Calculated properties

Si2GeC in P-4m2 by DFT-PBEsol (remark: doubtful: the cell and its end members may not have kept one structure) => SiGe–SiC mixing energy (F-43m endmembers as reference) 409.4 meV per atom
Si4GeC3 in P-43m by WC (remark: doubtful: it includes the strain energy of another functional's geometry) => SiGe–SiC mixing energy (F-43m endmembers as reference) 383.7 meV per atom